Hf2Mn2CSi2 (space group I4/mmm) (spin-polarized, FM) was studied in GGA-PBEsol, where its mean atomic volume equals 13.3 A^3/atom.
Within AM05, Ti4AlC2Te (space group P-6m2) (on the lattice of Ti4AlC2Se) is found to have a DOS within ~0.2 eV of E_F of 0.293 states/eV per atom.
SnBa2STe2Se (space group Immm) was studied in PET-MAD-S 1.6 (machine-learned potential), where its K_0 equals 36 GPa.
Within r²SCAN, Mn6NiBi2 (space group P-62m) (-2% biaxial strain in the (10-10) plane) is found to have a c lattice constant of 3.371 Å, a crystal density of 8.102 g/cm^3, an avg. NN distance r_NN of 2.582 Å, a shortest Mn nearest-neighbour distance of 2.453 Å, a maximum first-shell Mn–neighbour separation r_max of 2.553 Å and a strain component in the direction normal to (10-10) of 2.326 %.
C6H14AuN4O12 (space group P-1) was studied in BEEF-vdW (remark: doubtful: it includes the strain energy of another functional's geometry), where its enthalpy of formation equals -0.71 eV/atom.
Pd2Pt3Fe2 (space group C2/m) (↑↑↓) was studied in WC, where its largest single-site spin moment (m_max) equals 2.977 Bohr magnetons and its relative energy ΔE (FM start = 0) equals 149.3 meV per Fe atom.
MgBe4SSe4 (space group R3m) was studied in r²SCAN, where its enthalpy of formation equals -1.02 eV/atom.
Zn3Pt2Nd (space group P6/mmm) was studied in GGA-PBEsol, where its net magnetization equals 0.59 Bohr magnetons per atom.
Within HSE06, FeNb2Ta3 (space group Cmmm) (AFM, alternating (010) planes) (remark: doubtful: it includes the strain energy of another functional's geometry) is found to have an E − E_FM (reference started ferromagnetic) of -65.50 meV per Fe atom.
ZnNi3Y2Ge4 (space group P-4m2) (at p = 16 GPa) was studied in HSE06, where its mean atomic volume equals 14.6 A^3/atom.
Measurements on VPt3 (phase not stated) find an ordered moment of 1 μB (for V, 1.7 K, atomically ordered). VPt3 (space group Pm-3m) was studied in HSE06, where its C44 equals 135.2 GPa, its largest single-site spin moment (m_max) equals 1.941 Bohr magnetons, its Poisson's ratio from the Hill-averaged bulk and shear moduli equals 0.306, its polycrystalline longitudinal elastic wave velocity v_l equals 4.635 km s⁻¹, its polycrystalline shear wave velocity equals 2.450 km s⁻¹ and its Debye temperature derived from elastic moduli equals 331.7 K.
Within r²SCAN, NiCo9Ta2 (space group P4/mmm) is found to have a K_0 of 224 GPa.